Computed values

1. ZrPdP (#189): PET-OMat-S (machine-learned potential) (remark: without LO-TO splitting) highest-frequency Γ mode without LO–TO splitting 321 cm-1
2. TaRhCo (#194), biaxially strained by +1.5% in the (0001) plane: HSE06 density of states within about 0.2 eV of the Fermi energy 0.702 states/eV per atom, E(ε) − E(0) 10.87 meV/atom, mean in-plane stress σ∥ (positive = tensile) 8.355 GPa
3. NbAs (#129): PET-MAD-S 1.6 (machine-learned potential) lowest optical phonon frequency at Γ (imaginary shown as negative) 99.02 cm-1
4. Zr2HfC2N (#164), fixed Zr2NbC2N cell: OFR2 density of states within about 0.2 eV of the Fermi energy 0.172 states/eV per atom
5. LuSi2NbO8 (#119): LDA calculated Eg 2.9 eV
6. Ba2LaRuO6 (P-1): SevenNet-l3i5+D3(BJ) (machine-learned potential) (remark: not the ground state) lowest optical phonon frequency at Γ (imaginary shown as negative) 43.94 cm-1
7. ZrHf2S2Se4 (#156): LDA heat of formation -1.5 eV atom⁻¹
8. HfCuAl (#71), fixed HfCuZn cell: GGA-PBEsol density of states within about 0.2 eV of the Fermi energy 0.736 states/eV per atom, Drude ħω_p (rms average over x, y and z) 4.715 eV, mean ρ0 × λ over crystal directions 9.715 10⁻¹⁶ Ω m²